Computed values

crystal & space group & case & theory & remark & result \\
\hline
cluster of 4 Sb atoms on the bare ZrN(100) surface & - & unreacted adsorbed state & RPBE & the same calculation in r2SCAN+rVV10 missed its lab check; the program warned about an electronic state & energy of the heaped or upright form less the flat-lying form 0.82 eV \\
rutile GeO2 & - & manganese substituting for germanium & r2SCAN with HSE06 band edges & a further charge may be stable; this method missed its lab check & highest stable charge 0.00 e; lowest stable charge -1 e \\
H_i defect in amorphous In-La oxide, cation ratio In:La = 5:1 & - & site-averaged & HSE06 + transition-state theory with r2SCAN prefactors & a learned potential made the glass; not checked against measurements & log10 of the lowest-barrier hop's rate per second (charge +1, the proton moves to another O, at 100 °C) 4.9; log10 of the lowest-barrier hop's rate per second (charge +1, the proton moves to another O, at 250 °C) 7.2; log10 of the lowest-barrier hop's rate per second (charge +1, the proton moves to another O, at 400 °C) 8.5 \\
monoclinic ZrO2 & P21/c & Pb on Zr's site, charge +1, spin 1/2, about C1 symmetry, nucleus: Zr with 7 O at 2.06 to 2.28 Å, 2.13 Å from the atom with the most spin & PBEsol on HSE06 geometries & - & quadrupole coupling eQVzz/h of ⁹¹Zr -22.3 MHz; net spin on the atom (in its Voronoi cell) -0.006 electrons \\